DFT results

Calculations on an O atom (bonded to 1 In and 2 Ga; 3.75 Å from the defect) at an O vacancy (charge +2; the missing O was bonded to 1 In and 2 Ga; nearest metals Ga at 1.9 Å, Ga at 2.0 Å, In at 2.6 Å, In at 3.0 Å and Zn at 3.5 Å) in InGaZnO4 in a low-density amorphous state at 5.24 g/cm³ with LAK on r²SCAN geometries (remark: such values missed their lab check; a learned potential made the glass) yield an oxygen-17 quadrupolar coupling C_Q of 5.09 MHz.